First-principles data

crystal	space group	theory	remark	energy of formation [eV/atom]
Sc2MoAl3	R-3m	AM05	-	-0.40
Ba2ZrTiSe6	Fm-3m	PBEsol	-	-1.53
VRu3	Pm-3m	OFR2	-	-0.08
Ca2LuS3	P-3m1	PET-OMat-S (machine-learned potential)	-	-2.06
Ga2AlBAs4	R3m	PET-MAD-S 1.6 (machine-learned potential)	-	-0.26
HfTiGe	I4/mmm	r²SCAN	-	-0.73
K2CdZrO4	I-4	optB86b-vdW	doubtful: it includes the strain energy of another functional's geometry	-2.24
HfSnO4	C2/m	r²SCAN+D3(BJ)	-	-2.55
BaAl2S2Se2	Cccm	r²SCAN	-	-1.64
NbTaV	Imma	WC	doubtful: it includes the strain energy of another functional's geometry	0.09
HfZrTi2S8	P3m1	LDA	-	-1.56
ordered W2CSi0.5Ge0.5	P-6m2	HSE06	-	0.16
MnFeGa	I4mm	r²SCAN	doubtful	-0.08
YbMn2Sb2	P-3m1	PBEsol	-	-0.21
ordered Ga0.5Al0.5BAs2	Pm	r²SCAN	-	-0.08
KZnP	P63/mmc	r²SCAN	-	-0.59
Sc2WMo	P4mm	r²SCAN-L	doubtful: it includes the strain energy of another functional's geometry	0.05
Ga6NP4As	P3m1	PET-OMAD-S (machine-learned potential)	-	-0.29
AsSBr	P21/m	MACE-MPA-0+D3(BJ) (machine-learned potential)	-	-0.46
Sc2Mn2Ni3Rh	Fmmm	SevenNet-l3i5 (machine-learned potential)	-	-0.39
TlGe2Sb	I-42d	SevenNet-l3i5 (machine-learned potential)	-	0.26
Pt2CuSi	P4/mmm	vdW-DF3-opt1	-	-0.33
Ge2Sn5C	Pmm2	HSE06	-	0.45
Ag2B	P-3m1	HSE06	-	0.29